Computed values

According to HSE06 ΔSCF on r2SCAN geometries, oxygen at the nitrogen position complexed with a vacant aluminum site in 2H-aluminium nitride (charge -2, atom: Al with 1 O at 1.82 Å and 3 N at 1.87 to 1.89 Å, 1.8 Å from the defect) (remark: such values missed their lab check, which had only other elements) has a ΔBE(Al 2p) vs. defect-free bulk of -0.32 eV.
According to r2SCAN ΔSCF, Mo on Al's site in alpha-Al2O3 (space group R-3c) (charge +3, atom: Al with 6 O at 1.79 to 2.10 Å, 2.8 Å from the defect) (remark: such values missed their lab check, which had only other elements) has a ΔBE(Al 2p) vs. defect-free bulk of 1.48 eV, an initial-state Al 2p binding-energy shift with respect to the pristine crystal of 1.53 eV and a core-hole screening component of the aluminum 2p XPS chemical shift vs. the defect-free crystal of -0.05 eV.